{"compound": "polar orthorhombic (Pca21) Hf0.5Zr0.5O2 with La on 6.25% of the cation sites and compensating vacancies on 1.56% of the O sites", "system": "(001) film, biaxial strain ε = -1%, one Hf15Zr15La2O63 quasirandom cell, lowest-lying unconstrained +P to −P path found, 32 f.u.", "method": "HSE06 on r²SCAN+rVV10 geometries", "theoretical E_g (at the transition state) [eV]": 5.24}